| Compound | Space group | Functional | Calculated band gap with spin-orbit coupling [eV] |
|---|---|---|---|
| Sn5InSe6 | #12 | r2SCAN+rVV10 | 0.00 |
| Sn9La2Sr | #123 | r²SCAN | 0.00 |
| PbHgEu | #186 | r²SCAN | 0.00 |
| ordered Hf0.5Zr0.5Si | #31 | HSE | 0.00 |
| SnAlZnSc | #47 | r²SCAN | 0.00 |
| Bi2In | #191 | r2SCAN+rVV10 | 0.00 |
| ordered La3SbTe0.5S1.5 | #12 | HSE | 0.00 |
| SnCa2SrO | #123 | HSE | 0.00 |
| Mg2AmH6 | #123 | r²SCAN | 0.00 |
| Ba6SbSe2I3 | #12 | HSE | 0.00 |
| Ca2NiPt3Sb4 | P-4m2 | HSE | 0.00 |
| NiPtAl2 | P4/mmm | r²SCAN | 0.00 |